a-HfAl2O5, one Ne atom, solute at rest in its lowest-energy site in one amorphous cell, centred 2.43 Å from the nearest atom of the solute-free host, minimum solute–host separation r(Ne–O) = 2.54 Å by r2SCAN+rVV10 (remark: a learned potential made the glass) -> highest harmonic eigenfrequency of the guest with the glass immobilised 220 1/cm, harmonic vibrational frequency of the guest's 2nd highest mode with the glass atoms frozen 190 1/cm, 3rd highest harmonic frequency of the guest (host atoms fixed) 70 1/cm
the transition state of the gas-phase protolysis SiHF(CH3)2 + HF → SiHF2CH3 + CH4, singlet path by ωB97X-D3(BJ) -> r(Si–C) for the bond being broken 2.10 Å, Mayer bond order of the breaking Si–C bond 0.68, r(H–F) for the bond being broken 1.23 Å, Mayer bond order of the breaking H–F bond 0.35, interatomic distance R(Si-F) of the incipient bond 1.97 Å, MBO of the forming Si–F bond 0.50
c-indium oxide, beryllium replacing indium (Be_In), charge -1, C1 symmetry, local vibrational mode: the 3rd highest of 3 found about its light atoms, mostly of atoms other than the defect's Be, in a phonon gap by DFT-r2SCAN -> fractional contribution to the kinetic energy of the mode from one oxygen atom located 1.66 Å from the defect beryllium 0.36, fractional contribution to the kinetic energy of the mode from one oxygen atom located 1.62 Å from the defect beryllium 0.12, fractional contribution to the kinetic energy of the mode from one oxygen atom located 1.60 Å from the defect beryllium 0.10, fractional contribution of a nearby oxygen atom to the kinetic energy of the mode (greater of 2 such contributions) 0.06, mode kinetic energy fraction on the defect Be 0.06, squared amplitude of the normalized mass-weighted eigenvector on a nearby O atom (smaller value of 2 such atoms) 0.04
a-InGaZnO (In:Ga:Zn = 2:3:1), O atom (bonded to 1 In and 2 Ga; 2.47 Å from the defect) at an O vacancy holding one H (charge -1; as H on metal; the missing O was bonded to 2 In and 1 Ga; nearest metals In at 1.6 Å, Ga at 2.4 Å, In at 2.4 Å, Ga at 2.8 Å and Zn at 3.1 Å) by HSE06 on r2SCAN geometries (remark: such values missed their lab check; a learned potential made the glass; metals trap two of the electrons, and in HSE06 such forms are almost never as stable as charge +1) -> ¹⁷O C_Q 6.06 MHz
diffusion of the pair of substitutional S and a vacancy on Ti sites along the (131) twin boundary in C54 TiSi2, in the a<b<c setting by DFT-r2SCAN (remark: not checked against measurements; may depend on the cell's width; the defect's lowest form includes an antisite, and might come apart) -> defect formation energy at the boundary minus that of the same defect in bulk TiSi2 -1.91 eV
bare (010) facet of the β polymorph of Ga2O3, ordered monolayer of the amine C6H7N (R-NH2 → RNH2*, R = phenyl), areal density 4.37 nm⁻², 3-molecule supercell by r2SCAN+rVV10 on rev-vdW-DF2 geometries (remark: this kind of calculation missed its lab check; such changes were mostly too negative) -> work function shift ΔΦ on coating (vacuum-level step, excluding band bending) -2.15 eV
zinc-blende InSb (space group F-43m), interstitial Li by r2SCAN+rVV10 with HSE06 band edges (remark: a lower state may be missing; this method missed its lab check) -> highest stable charge state 1 e, minimum stable charge q_min 0.00 e
rocksalt lead sulfide, tellurium replacing sulfur (Te_S) by DFT-HSE06 -> d_NN(Te–Pb) at q = 0 3.10 Å, magnitude of the Te displacement from its lattice site for defect charge 0 0.01 Å
*AlH(CH3)2I + *Cu → *AlH(CH3)I + *Cu(CH3) on CuAl2(101) (θ phase, Al/Cu-terminated) by rev-vdW-DF2 (remark: this method missed its lab check; a bond is so stretched that an adsorbate may be little more than its pieces; the barrier may be far too high, as the path may not begin at the reactant's lowest pose; only an estimate, as no saddle converged; further bonds break past the saddle) -> barrier height from the separately adsorbed reactants 0.99 eV
interstitial H near the interface of amorphous Al2O3 on SnO(001), 0.0 Å into the SnO from interface 1, bonded to 1 O at charge +1, bonded to 1 Sn at charge -1, Fermi level at the VBM of SnO, against H2 molecules by r2SCAN+rVV10 (remark: one site in one model; not checked against measurements) -> ΔH_f (q = -1) 0.98 eV
I-doped SnO2 (P42/mnm, 2.08% of O sites substituted, 1.1×10²¹ cm⁻³), neutral-dopant supercell, cell held at the pristine r2SCAN lattice, mirror-only site symmetry, spin-orbit coupling omitted by LAK on r2SCAN geometries (remark: not checked against measurements; another form is close in energy, and other methods may prefer it) -> rigid-band Fermi level above the CBM of the pristine host at the same electron density 1.250 eV, density of states at the Fermi energy for a rigid-band model of the pristine host with equal electron density 1.8e+21 per eV per cm³
the reaction SiH2I2* → SiH2I* + I* on Co/Si-terminated CoSi(100) precovered with 2.6 acac per nm², 1.56 nm² cell, acac: acetylacetonate by harmonic transition-state theory on rev-vdW-DF2 (remark: this method missed its lab check on clean surfaces' barriers) -> log10(reaction probability per collision from the gas) at 300 °C, site blocking by the layer ignored 0.0